Calculated properties

We ran r²SCAN+rVV10 on a free-standing wurtzite (P6_3mc) ZnO(10-10) slab with 6 cation layers (bare surfaces) (remark: not checked against measurements; rough) and found that its energy of a triplet state above the singlet is 3.0 eV.

We ran r²SCAN+rVV10 on an m-HfO2 (011) slab in vacuum (P21/c, 8 cation layers) (adsorbate: O as peroxide, atoms added per face per cell: 1, cell area: 37 Å²) (remark: not checked against measurements; rough) and found that its energy of a triplet state above the singlet is 3.5 eV.

When a Pca2_1 Hf0.5Zr0.5O2 (001) slab in vacuum (6 cation layers) (polar axis c, Hf and Zr in alternate planes, with 2 × (O added as a peroxide) on each face per 26 Å² cell, faces named by its polarization as cut) is calculated with r²SCAN+rVV10 (remark: not checked against measurements; the film left that phase as it relaxed, and what it became depends on the search; rough), the energy of a triplet state above the singlet is 3.0 eV.

When an unsupported orthorhombic TiO2(110) film (α-PbO2 type, Pbcn, 3 cation layers) (Miller indices referred to a 4.5 × 5.5 × 4.9 Å cell, clean surface) is calculated with r²SCAN+rVV10 (remark: not checked against measurements; rough), the energy of a triplet state above the singlet is 3.3 eV.

When a free-standing (111) film of 5 cation layers cut from monoclinic (P21/c) ZrO2 (with 1 × (O added as a peroxide) on each face per 49 Å² cell) is calculated with r²SCAN+rVV10 (remark: not checked against measurements; rough), the energy of a triplet state above the singlet is 3.3 eV.